DFT results

DFT (r2SCAN) run on monoclinic β polymorph of Ga2O3 (C2/m) with Ga-site Se doping (site fraction 4.17%, dopant density 1.6×10²¹/cm³), ordered array of neutral impurities, 4 nearest-neighbor O, pure host's r2SCAN lattice, local symmetry Cs, spin-orbit coupling neglected (remark: not checked against measurements; another form is close in energy, and other methods may prefer it; other states lie between the host-like edges) finished: computed change in the band gap on doping (between the host-like band edges) = 0.277 eV